Computed values

rock-salt yttrium mononitride [Fm-3m], under +2.4% shear between [001] and [110]; r²SCAN; computed energy band gap 0.52 eV; vs experimental value: unstrained YN (Fm-3m): band gap = 1.5 eV